| formula | symmetry | case | theory | share of the ballistic conductance carried by surface states (over 75% of their weight within 5 Å of the surface) [%] |
|---|---|---|---|---|
| copper | Fm-3m | freestanding 3.1-nm-thick (111)-oriented thin film, slab of 15 atomic layers, ordered F adlayer (9 atoms/nm²) on the top surface, 300 K, transport along [10-1], projected onto atomic spheres | r2SCAN | 0.0 |